{"formula": "Sn6Pd4Ca", "sg": "I-42m", "xc": "r2SCAN meta-GGA", "imaginary part of the dielectric constant due to interband transitions at 0.5 eV": 99, "imaginary part of the dielectric constant due to interband transitions at 0.75 eV": 67, "imaginary part of the dielectric constant due to interband transitions at 1 eV": 25, "imaginary part of the dielectric constant due to interband transitions at 1.25 eV": 18, "imaginary part of the dielectric constant due to interband transitions at 1.5 eV": 23, "imaginary part of the dielectric constant due to interband transitions at 2 eV": 18}
{"formula": "ZnRhSc2", "sg": "Fm-3m", "xc": "r2SCAN meta-GGA", "imaginary part of the dielectric constant due to interband transitions at 0.5 eV": 67, "imaginary part of the dielectric constant due to interband transitions at 0.75 eV": 42, "imaginary part of the dielectric constant due to interband transitions at 1 eV": 22, "imaginary part of the dielectric constant due to interband transitions at 1.25 eV": 9.3, "imaginary part of the dielectric constant due to interband transitions at 1.5 eV": 5.7, "imaginary part of the dielectric constant due to interband transitions at 2 eV": 6.8}
{"formula": "SrFeZnGa2", "sg": "P4/mmm", "xc": "r2SCAN meta-GGA", "imaginary part of the dielectric constant due to interband transitions at 0.5 eV": 19, "imaginary part of the dielectric constant due to interband transitions at 0.75 eV": 21, "imaginary part of the dielectric constant due to interband transitions at 1 eV": 17, "imaginary part of the dielectric constant due to interband transitions at 1.25 eV": 15, "imaginary part of the dielectric constant due to interband transitions at 1.5 eV": 21, "imaginary part of the dielectric constant due to interband transitions at 2 eV": 27}
{"formula": "CaMgAuGa", "sg": "Amm2", "xc": "r2SCAN meta-GGA", "imaginary part of the dielectric constant due to interband transitions at 3 eV": 11, "imaginary part of the dielectric constant due to interband transitions at 5 eV": 3.3}
{"formula": "WVB3", "sg": "Cmcm", "xc": "r2SCAN meta-GGA", "imaginary part of the dielectric constant due to interband transitions at 3 eV": 13, "imaginary part of the dielectric constant due to interband transitions at 5 eV": 11}
{"formula": "SnInNb4C2", "sg": "P-6m2", "xc": "r2SCAN meta-GGA", "imaginary part of the dielectric constant due to interband transitions at 0.5 eV": 56, "imaginary part of the dielectric constant due to interband transitions at 0.75 eV": 43, "imaginary part of the dielectric constant due to interband transitions at 1 eV": 40, "imaginary part of the dielectric constant due to interband transitions at 1.25 eV": 23, "imaginary part of the dielectric constant due to interband transitions at 1.5 eV": 19, "imaginary part of the dielectric constant due to interband transitions at 2 eV": 17}
{"formula": "Ga4Co4Ca3", "sg": "I-43m", "xc": "r2SCAN meta-GGA", "imaginary part of the dielectric constant due to interband transitions at 0.5 eV": 63, "imaginary part of the dielectric constant due to interband transitions at 0.75 eV": 43, "imaginary part of the dielectric constant due to interband transitions at 1 eV": 36, "imaginary part of the dielectric constant due to interband transitions at 1.25 eV": 31, "imaginary part of the dielectric constant due to interband transitions at 1.5 eV": 22, "imaginary part of the dielectric constant due to interband transitions at 2 eV": 16}
{"formula": "Zn4AgIr", "sg": "C2/m", "xc": "r2SCAN meta-GGA", "imaginary part of the dielectric constant due to interband transitions at 3 eV": 12, "imaginary part of the dielectric constant due to interband transitions at 5 eV": 8.5}
{"formula": "BiIn2Pt3", "sg": "Cmcm", "xc": "r2SCAN meta-GGA", "imaginary part of the dielectric constant due to interband transitions at 3 eV": 11, "imaginary part of the dielectric constant due to interband transitions at 5 eV": 7.4}
{"formula": "Ga4Mg2La", "sg": "Immm", "xc": "r2SCAN meta-GGA", "imaginary part of the dielectric constant due to interband transitions at 3 eV": 14, "imaginary part of the dielectric constant due to interband transitions at 5 eV": 6.7}
{"formula": "Ti3RhTe6", "sg": "R-3", "xc": "r2SCAN meta-GGA", "imaginary part of the dielectric constant due to interband transitions at 0.5 eV": 56, "imaginary part of the dielectric constant due to interband transitions at 0.75 eV": 38, "imaginary part of the dielectric constant due to interband transitions at 1 eV": 19, "imaginary part of the dielectric constant due to interband transitions at 1.25 eV": 17, "imaginary part of the dielectric constant due to interband transitions at 1.5 eV": 19, "imaginary part of the dielectric constant due to interband transitions at 2 eV": 14}
{"formula": "CsNa2Te2", "sg": "P21/m", "xc": "r2SCAN+rVV10", "imaginary part of the dielectric constant due to interband transitions at 3 eV": 2.2, "imaginary part of the dielectric constant due to interband transitions at 5 eV": 6.5}
{"formula": "Sn5InCa2", "sg": "Pbam", "xc": "r2SCAN meta-GGA", "imaginary part of the dielectric constant due to interband transitions at 3 eV": 5.8, "imaginary part of the dielectric constant due to interband transitions at 5 eV": 5.1}
{"formula": "CuPdBaGe2", "sg": "I-4m2", "xc": "r2SCAN meta-GGA", "imaginary part of the dielectric constant due to interband transitions at 3 eV": 7.5, "imaginary part of the dielectric constant due to interband transitions at 5 eV": 6.9}
{"formula": "SnCdLi2", "sg": "F-43m", "xc": "r2SCAN meta-GGA", "imaginary part of the dielectric constant due to interband transitions at 0.5 eV": 0.96, "imaginary part of the dielectric constant due to interband transitions at 0.75 eV": 2.1, "imaginary part of the dielectric constant due to interband transitions at 1 eV": 17, "imaginary part of the dielectric constant due to interband transitions at 1.25 eV": 26, "imaginary part of the dielectric constant due to interband transitions at 1.5 eV": 28, "imaginary part of the dielectric constant due to interband transitions at 2 eV": 23}
{"formula": "Ga5Ir6Sc", "sg": "Immm", "xc": "r2SCAN meta-GGA", "imaginary part of the dielectric constant due to interband transitions at 0.5 eV": 38, "imaginary part of the dielectric constant due to interband transitions at 0.75 eV": 36, "imaginary part of the dielectric constant due to interband transitions at 1 eV": 28, "imaginary part of the dielectric constant due to interband transitions at 1.25 eV": 22, "imaginary part of the dielectric constant due to interband transitions at 1.5 eV": 18, "imaginary part of the dielectric constant due to interband transitions at 2 eV": 18}
{"formula": "Bi2Y2Cs2S", "sg": "I4/mmm", "xc": "r2SCAN+rVV10", "imaginary part of the dielectric constant due to interband transitions at 0.5 eV": 1.7, "imaginary part of the dielectric constant due to interband transitions at 0.75 eV": 2.9, "imaginary part of the dielectric constant due to interband transitions at 1 eV": 2.8, "imaginary part of the dielectric constant due to interband transitions at 1.25 eV": 3.0, "imaginary part of the dielectric constant due to interband transitions at 1.5 eV": 5.9, "imaginary part of the dielectric constant due to interband transitions at 2 eV": 6.8}
{"formula": "Hf2CuAg3", "sg": "P4mm", "xc": "r2SCAN meta-GGA", "imaginary part of the dielectric constant due to interband transitions at 0.5 eV": 18, "imaginary part of the dielectric constant due to interband transitions at 0.75 eV": 26, "imaginary part of the dielectric constant due to interband transitions at 1 eV": 29, "imaginary part of the dielectric constant due to interband transitions at 1.25 eV": 22, "imaginary part of the dielectric constant due to interband transitions at 1.5 eV": 21, "imaginary part of the dielectric constant due to interband transitions at 2 eV": 23}
{"formula": "Rh3ErSi2", "sg": "Imma", "xc": "r2SCAN meta-GGA", "imaginary part of the dielectric constant due to interband transitions at 3 eV": 11, "imaginary part of the dielectric constant due to interband transitions at 5 eV": 8.3}
{"formula": "RhLa2Ge3", "sg": "P6/mmm", "xc": "r2SCAN meta-GGA", "imaginary part of the dielectric constant due to interband transitions at 0.5 eV": 39, "imaginary part of the dielectric constant due to interband transitions at 0.75 eV": 27, "imaginary part of the dielectric constant due to interband transitions at 1 eV": 17, "imaginary part of the dielectric constant due to interband transitions at 1.25 eV": 15, "imaginary part of the dielectric constant due to interband transitions at 1.5 eV": 22, "imaginary part of the dielectric constant due to interband transitions at 2 eV": 19}
{"formula": "InAgPdMg", "sg": "F-43m", "xc": "r2SCAN meta-GGA", "imaginary part of the dielectric constant due to interband transitions at 0.5 eV": 30, "imaginary part of the dielectric constant due to interband transitions at 0.75 eV": 6.1, "imaginary part of the dielectric constant due to interband transitions at 1 eV": 2.4, "imaginary part of the dielectric constant due to interband transitions at 1.25 eV": 1.3, "imaginary part of the dielectric constant due to interband transitions at 1.5 eV": 0.87, "imaginary part of the dielectric constant due to interband transitions at 2 eV": 0.71}
{"formula": "InHf2B2", "sg": "Cmmm", "xc": "r2SCAN meta-GGA", "imaginary part of the dielectric constant due to interband transitions at 3 eV": 19, "imaginary part of the dielectric constant due to interband transitions at 5 eV": 9.5}
{"formula": "Au6Y5La", "sg": "Cmmm", "xc": "r2SCAN meta-GGA", "imaginary part of the dielectric constant due to interband transitions at 0.5 eV": 65, "imaginary part of the dielectric constant due to interband transitions at 0.75 eV": 47, "imaginary part of the dielectric constant due to interband transitions at 1 eV": 32, "imaginary part of the dielectric constant due to interband transitions at 1.25 eV": 15, "imaginary part of the dielectric constant due to interband transitions at 1.5 eV": 8.0, "imaginary part of the dielectric constant due to interband transitions at 2 eV": 8.1}
{"formula": "AlZn3Sr", "sg": "I4mm", "xc": "r2SCAN meta-GGA", "imaginary part of the dielectric constant due to interband transitions at 0.5 eV": 52, "imaginary part of the dielectric constant due to interband transitions at 0.75 eV": 32, "imaginary part of the dielectric constant due to interband transitions at 1 eV": 28, "imaginary part of the dielectric constant due to interband transitions at 1.25 eV": 25, "imaginary part of the dielectric constant due to interband transitions at 1.5 eV": 19, "imaginary part of the dielectric constant due to interband transitions at 2 eV": 20}